Calculated properties

1. Cu3Ag4(110) slab (C2/m), 10.9-Å-thick slab: GGA-PBEsol work function Φ 4.42 eV
2. GaTi3, (111) thin film, approximately 9 Å thick: GGA-PBEsol work function Φ 4.36 eV
3. α-Sr2VO4 (I4/mmm), (100) surface, 3.8 Å film: r²SCAN+rVV10 work function Φ 1.87 eV
4. Rh6Sc2B(111) slab (Fm-3m), 13.7-Å-thick slab: HSEsol work function Φ 4.57 eV